* ferroelectric Pca2_1 Hf<sub>0.5</sub>Zr<sub>0.5</sub>O<sub>2</sub>(111) film sandwiched between Ru(0001) electrodes under short-circuit conditions, 6 cation planes thick, ordered alloy, hcp Ru strained to fit the film, abrupt single-domain model, polarization counted from cubic fluorite, with 1/4 O added for each outermost cation at its top interface: TASK on r2SCAN+rVV10 geometries (remark: not checked against measurements) up-minus-down polarization difference in n-type SBH, averaged over both electrodes -0.07 eV